* bare TiN(100), reaction Ru(EtCp)(NC4H4) → C11H12NRu* + H* (by C-H scission, on the surface's metal atoms; Ru(EtCp)(NC4H4) = (ethylcyclopentadienyl)(pyrrolyl)ruthenium) at a full inhibitor layer of aniline (bound by aniline → C6H6N* + ½ H2; 4.5 per nm²), 1.78 nm² cell, gas at 10 Pa: transition-state theory on rev-vdW-DF2//r2SCAN+rVV10 (remark: not checked against measurements; from a constrained structure, not a true saddle; the inhibitors move aside, over an unknown barrier; with estimated vibrations) log10 of the reaction probability per surface collision at 250 °C -46.2